Computed values

PBE0 predicts that Mg2Hf3O8 in P63mc has a theoretical direct band gap of 6.906 eV. HSE gives trigonal PbMg2N2 in P-3m1, no. 164 (remark: doubtful: the step to a band edge, which was taken from another method's bands, may not hold here) a theoretical direct band gap of 0.797 eV. PW91 gives monoclinic Cd4Zn4STe7 in Cm, no. 8 a theoretical direct band gap of 0.571 eV. GFN1-xTB (tight binding) gives hexagonal ordered W0.75Mo0.25Se2 in P-6m2, no. 187 a theoretical direct band gap of 1.300 eV. HSE06@PBE gives orthorhombic LiCaF3 in Cmcm, no. 63 a theoretical direct band gap of 8.782 eV. GGA-PBE gives orthorhombic Ba3HfTi2O9 in Amm2, no. 38 a theoretical direct band gap of 2.947 eV. GW (G₀W₀@PBE) predicts that trigonal ordered AlP0.5As0.5 in P3m1, no. 156 has a theoretical direct band gap of 2.776 eV. HSE06@PBE gives trigonal ordered Mg0.5Cd0.5Te in P3m1, no. 156 a theoretical direct band gap of 2.221 eV. HSE06@PBE gives Sr2ZrPbO6 in Fm-3m a theoretical direct band gap of 4.433 eV. HSE06@PBE predicts that sanmartinite (zinc tungstate) (-0.75% uniaxial strain along [100]) has a theoretical direct band gap of 4.760 eV. PBE+D3(BJ) predicts that monoclinic Zn2As2O7 (zinc pyroarsenate) in C2/m, no. 12 (-2.4% biaxial strain in the (010) plane) has a theoretical direct band gap of 2.165 eV. In experiments on Sb2Se3 (phase not stated) at ambient pressure, the smallest direct gap is 1.17 eV (polycrystal, stoichiometric). vdW-DF-cx gives monoclinic Sb2Se3 (antimony selenide) in C2/c, no. 15 (at 2 GPa) a theoretical direct band gap of 0.394 eV. GGA-PBEsol gives tetragonal Y2O2Se (yttrium oxyselenide) in I4/mmm, no. 139 (at 1.5 GPa) a theoretical direct band gap of 2.491 eV. GGA-PBEsol predicts that monoclinic Mg4Zn3O7 in Cm, no. 8 (+3% uniaxial strain along [001], other dimensions held) has a theoretical direct band gap of 2.291 eV. PBE+D3(BJ) predicts that triclinic ordered Se1.5S5.5As in P-1, no. 2 (-0.8% uniaxial strain along [001]) has a theoretical direct band gap of 0.871 eV. AM05 predicts that trigonal Mg2CdZn3Se6 in P3m1, no. 156 (-1% biaxial strain in the (11-20) plane) has a theoretical direct band gap of 1.108 eV.